First-principles data

compound  case  method  remark  result
amorphous Si3N4 with surface densities of 4.3 NH2 and 4.3 NH per nm²  reaction Ru(tmm)(CO)3 → Ru(tmm)(CO)2* + CO (Ru(tmm)(CO)3 = tricarbonyl(trimethylenemethane)ruthenium) at a full inhibitor layer of HCOOH (bound by HCOOH + NH2* → CHO2* + NH3; 4.3 per nm²), less one molecule per cell,, simulation cell cross-section 1.16 nm²  rev-vdW-DF2//r2SCAN+rVV10  not checked against measurements; its edge-sharing tetrahedra may be unusually reactive; one patch of a glass that a learned potential made; the separated products may be too high; the slab has a lower form  overall reaction energy, separated reactants to separated products 0.98 eV
amine-functionalized monoclinic HfO2(001) with 3.8 NH2/nm² and 3.8 OH/nm², both in bridging sites, after HCl adsorption at 1.9 molecules/nm²  reaction HCl(g) → HCl(surface, split or whole), 1.05 nm^2 surface supercell  rev-vdW-DF2//r2SCAN+rVV10  not checked against measurements; a rebuilt layer, which a real surface needn't reach; the starting surface has a lower form  avg. reaction energy, zero to current coverage -1.89 eV; avg. reaction energy, initial coverage 0.9 nm⁻², final coverage as stated -1.91 eV
dissociation of adsorbed OH into adsorbed H and O on Rh(211)  -  harmonic transition-state theory on optB88-vdW//rev-vdW-DF2  the same calculation in rev-vdW-DF2 missed its lab check on barriers  decadic logarithm of the forward rate coefficient in s⁻¹ at 200 °C 4.1; decadic logarithm of the forward rate coefficient in s⁻¹ at 300 °C 5.7; decadic logarithm of the forward rate coefficient in s⁻¹ at 400 °C 6.8; lg(k_rev/s⁻¹) at 300 °C, site-normalised, unit coverages 5.9
Ga3≡N• dangling bond near the Al2O3/GaN(0001) interface  1.0 Å into the GaN from interface 2, the N face, (000-1), of GaN against Al2O3, total charge 0, reaction: N• + H2 → N-H + H  r2SCAN+rVV10  one path at one site in one model; not checked against measurements  energy of the transition state relative to the final state 0.50 eV
rearranged form of bare β-Ga2O3(010), after adsorbing 10.2 H per nm²  removal of one surface atom as H2O(g), 1.37 nm² cell  rev-vdW-DF2//r2SCAN+rVV10  not checked against measurements; a rebuilt layer, which a real surface needn't reach; an upper bound  ΔE_removal at the most favorable site found, with any ligands drawn from the surface 1.62 eV
single ruthenium adatom on a pseudomorphic copper monolayer on ruthenium (0001)  -  r2SCAN+rVV10  the added element's arrangement is assumed  shortest distance to an Cu atom at the transition state of the lowest-barrier hop 2.35 Å; height above the topmost atom of the clean surface at the saddle point of the lowest-barrier hop 1.67 Å; Bader charge at the transition state of the lowest-barrier hop 0.00 e; absolute Hirshfeld spin moment of the adatom at the saddle point of the easiest hop 2.48 μB
polar orthorhombic HfO2 doped with 50% Zr (cation-site basis), dopant-ordered by filling adjacent cation planes perpendicular to the Pca2_1 c axis in turn  stress-free Hf16Zr16O64 cell, monodomain, 1 = long axis, 3 = polarization direction with fluorite as the nonpolar reference  DFT (LDA)  not checked against measurements  elastic stiffness C11 419 GPa; elastic stiffness C22 407 GPa; elastic stiffness C33 388 GPa; elastic stiffness C23 137 GPa; elastic stiffness C13 133 GPa; elastic stiffness C12 171 GPa
HfO2 (polar orthorhombic, Pca2_1) with Sc on 6.25% of cation sites and O-site vacancies of which 1.56% of O sites are compensating and 3.12% uncompensated  σ = 0, Hf30Sc2O61 SQS (one configuration), monodomain, direction 1 = longest axis, direction 3 = +P defined from the fluorite structure  DFT (LDA)  not checked against measurements  elastic stiffness C44 87 GPa; elastic stiffness C55 92 GPa; elastic stiffness C66 127 GPa
ZrO2, antipolar o-phase (Pbca), Ge on 6.25% of cation sites, 1.56% of O sites vacant and uncompensated  fully relaxed Zr30Ge2O63 supercell, one special quasi-random structure  r2SCAN+rVV10  -  average QTAIM atomic charge of Ge 1.93 e; average QTAIM atomic charge of Zr 2.69 e; average QTAIM atomic charge of O -1.34 e
c-[CCCCHCH(O)CH]* + O* → c-[CCCCCH(O)CH]* + OH* on Mo(110)  -  r2SCAN+rVV10//rev-vdW-DF2  the same calculation in rev-vdW-DF2 missed its lab check  E_TS − E_IS, with the reactants adsorbed separately as the initial state 1.76 eV
the reaction cyclo[CH(SiI3)CHCHCHCH]* → (Cp)* + SiI3* on Ni/Si-terminated NiSi(111)  -  RPBE//rev-vdW-DF2  -  activation energy from the adsorbed reactant 0.70 eV; transition-state level on the energy profile, with the gas-phase reactant as zero 0.18 eV
amorphous mixed oxide of indium, gallium and zinc in the atomic proportions 2:1:1  O atom (bonded to 3 In and 1 Zn at 2.00 to 2.26 Å), melt-quench model no. 3, without defects  r2SCAN with semicore states  such values missed their lab check; a learned potential made the glass  oxygen-17 quadrupolar coupling C_Q 3.18 MHz
amorphous InGaZnO4 of low density (4.75 g/cm³)  In atom (bonded to 4 O at 2.00 to 2.08 Å), defect-free, quenched sample 3  r2SCAN with semicore states  such values missed their lab check, which had only other elements; a learned potential made the glass; the sign means little, as η is near 1  ¹¹⁵In quadrupolar coupling constant C_Q -241 MHz
the gas-phase reaction ZrCl4 + H2O → ZrCl3(OH) + HCl  -  r2SCAN-D4//PBE0-D3(BJ)  not checked against measurements  reaction enthalpy change, ΔH_rxn (298 K) 15.5 kJ mol⁻¹
single Ag atom on S-deficient freestanding monolayer 1T-TiS2, with a closest pair of S atoms removed from the top and bottom surfaces  -  r2SCAN+rVV10  not checked against measurements; the empty opening is metastable  permeation barrier across the sheet, referenced to the landing site 1.20 eV
V_O + N near the interface of a-Al2O3 on bixbyite In2O3(001)  depth in a-Al2O3 = 1.2 Å, relative to interface 1  DFT-HSE06  one site in one model; this method missed its lab check  isotropic 14N hyperfine splitting constant of the atom bearing the most spin density, in the +3 charge state 31.4 MHz